Simulation summary

SOGGA gives Lu2Cu2Co2As3P (space group C2) (remark: doubtful: it includes the strain energy of another functional's geometry) a ΔH_mix relative to LuCuCoP2 (I-4m2) and LuCuCoAs2 (I-4m2) of 4.209 meV/atom.